Simulation summary

With r²SCAN, we obtain for Mg3Y3N in Fd-3m, no. 227 a net spin moment of 0.00 μ_B/atom.